Within HSE06@PBE, TaNbO<sub>5</sub>(010) surface [P2<sub>1</sub>/m] (3.8 Å film) is found to have an EA of 3.2 eV.